Simulation summary

[r²SCAN+rVV10 with HSE06 band edges] SrAgP(0001) on a BaAl2O4(0001) substrate: valence offset (film less substrate) = 4.27 eV, conduction offset (film less substrate) = -0.42 eV